Calculated properties

1. K$_{2}$ZnSi (Cmcm): r²SCAN + SOC magnitude of the valence-band spin splitting 0.00 meV, linear-in-k valence-band spin-splitting parameter 0.00 eV Å, spin-orbit-induced spin splitting in the conduction band 0.00 meV, CB spin-splitting coefficient α 0.00 eV Å
2. BPSe$_{4}$ (I222): r²SCAN + SOC magnitude of the valence-band spin splitting 0.00 meV, spin-orbit-induced spin splitting in the conduction band 0.00 meV
3. CsLi$_{2}$Br$_{2}$Cl (Cmcm): r²SCAN + SOC magnitude of the valence-band spin splitting 0.00 meV, linear-in-k valence-band spin-splitting parameter 0.00 eV Å, spin-orbit-induced spin splitting in the conduction band 0.00 meV, CB spin-splitting coefficient α 0.00 eV Å
4. Cs3RbCd2Cl8 (P-3m1): r²SCAN + SOC magnitude of the valence-band spin splitting 0.00 meV, linear-in-k valence-band spin-splitting parameter 0.00 eV Å, spin-orbit-induced spin splitting in the conduction band 0.00 meV, CB spin-splitting coefficient α 0.00 eV Å
5. Cd3O2Cl2 (P21/c): r²SCAN + SOC magnitude of the valence-band spin splitting 0.00 meV, linear-in-k valence-band spin-splitting parameter 0.00 eV Å, spin-orbit-induced spin splitting in the conduction band 0.00 meV, CB spin-splitting coefficient α 0.00 eV Å
6. Pb2Bi2O7 (Cm): r²SCAN + SOC magnitude of the valence-band spin splitting 5 meV, linear-in-k valence-band spin-splitting parameter 0.10 eV Å, spin-orbit-induced spin splitting in the conduction band 11 meV, CB spin-splitting coefficient α 0.29 eV Å
7. KRaVS4 (P21/m): r²SCAN + SOC magnitude of the valence-band spin splitting 0.00 meV, linear-in-k valence-band spin-splitting parameter 0.00 eV Å, spin-orbit-induced spin splitting in the conduction band 0.00 meV, CB spin-splitting coefficient α 0.00 eV Å
8. Cs2PbCd2S4 (C2/m): r²SCAN + SOC magnitude of the valence-band spin splitting 0.00 meV, linear-in-k valence-band spin-splitting parameter 0.00 eV Å, spin-orbit-induced spin splitting in the conduction band 0.00 meV, CB spin-splitting coefficient α 0.00 eV Å
9. C$_{8}$H$_{12}$IN$_{3}$ (P-1): r²SCAN + SOC magnitude of the valence-band spin splitting 0.00 meV, linear-in-k valence-band spin-splitting parameter 0.00 eV Å, spin-orbit-induced spin splitting in the conduction band 0.00 meV, CB spin-splitting coefficient α 0.00 eV Å
10. FrRbAu$_{2}$ (Amm2): r²SCAN + SOC magnitude of the valence-band spin splitting 240 meV, spin-orbit-induced spin splitting in the conduction band 39 meV
11. rhombohedral tricalcium silicate (R3m): r²SCAN + SOC magnitude of the valence-band spin splitting 0.00 meV, spin-orbit-induced spin splitting in the conduction band 0.00 meV
12. IrTaO4 (I41md): r²SCAN + SOC magnitude of the valence-band spin splitting 17 meV, spin-orbit-induced spin splitting in the conduction band 120 meV
13. SrRh2(SeO3)4 (P2/m): r²SCAN + SOC magnitude of the valence-band spin splitting 0.00 meV, linear-in-k valence-band spin-splitting parameter 0.00 eV Å, spin-orbit-induced spin splitting in the conduction band 0.00 meV, CB spin-splitting coefficient α 0.00 eV Å
14. sillenite Bi$_{12}$TiO$_{20}$: r²SCAN + SOC magnitude of the valence-band spin splitting 1 meV, spin-orbit-induced spin splitting in the conduction band 140 meV
15. C$_{12}$H$_{19}$BO$_{4}$ (P-1): r²SCAN + SOC magnitude of the valence-band spin splitting 0.00 meV, linear-in-k valence-band spin-splitting parameter 0.00 eV Å, spin-orbit-induced spin splitting in the conduction band 0.00 meV, CB spin-splitting coefficient α 0.00 eV Å
16. C$_{19}$H$_{12}$ClN$_{3}$O (P-1): r²SCAN + SOC magnitude of the valence-band spin splitting 0.00 meV, linear-in-k valence-band spin-splitting parameter 0.00 eV Å, spin-orbit-induced spin splitting in the conduction band 0.00 meV, CB spin-splitting coefficient α 0.00 eV Å
17. MoTeS (R3m): r²SCAN + SOC magnitude of the valence-band spin splitting 0.00 meV, spin-orbit-induced spin splitting in the conduction band 33 meV
18. agricolaite (K$_{4}$UO$_{2}$(CO$_{3}$)$_{3}$): r²SCAN + SOC magnitude of the valence-band spin splitting 0.00 meV, linear-in-k valence-band spin-splitting parameter 0.00 eV Å, spin-orbit-induced spin splitting in the conduction band 0.00 meV, CB spin-splitting coefficient α 0.00 eV Å
19. Cs2Li4SbAs (Pmm2): r²SCAN + SOC magnitude of the valence-band spin splitting 0.00 meV, spin-orbit-induced spin splitting in the conduction band 0.00 meV, CB spin-splitting coefficient α 0.05 eV Å
20. SrC$_{2}$O$_{4}$·H$_{2}$O (P-1): r²SCAN + SOC magnitude of the valence-band spin splitting 0.00 meV, linear-in-k valence-band spin-splitting parameter 0.00 eV Å, spin-orbit-induced spin splitting in the conduction band 0.00 meV, CB spin-splitting coefficient α 0.00 eV Å
21. silicon diselenide (I4/mcm): r²SCAN + SOC magnitude of the valence-band spin splitting 0.00 meV, linear-in-k valence-band spin-splitting parameter 0.00 eV Å, spin-orbit-induced spin splitting in the conduction band 0.00 meV, CB spin-splitting coefficient α 0.00 eV Å
22. CaLuIO$_{6}$ (P-31c): r²SCAN + SOC magnitude of the valence-band spin splitting 0.00 meV, linear-in-k valence-band spin-splitting parameter 0.00 eV Å, spin-orbit-induced spin splitting in the conduction band 0.00 meV, CB spin-splitting coefficient α 0.00 eV Å
23. BAsSe$_{4}$ (I-4): r²SCAN + SOC magnitude of the valence-band spin splitting 28 meV, linear-in-k valence-band spin-splitting parameter 0.39 eV Å, spin-orbit-induced spin splitting in the conduction band 0.00 meV
24. K$_{4}$UO$_{5}$ (P-1): r²SCAN + SOC magnitude of the valence-band spin splitting 0.00 meV, linear-in-k valence-band spin-splitting parameter 0.00 eV Å, spin-orbit-induced spin splitting in the conduction band 0.00 meV, CB spin-splitting coefficient α 0.00 eV Å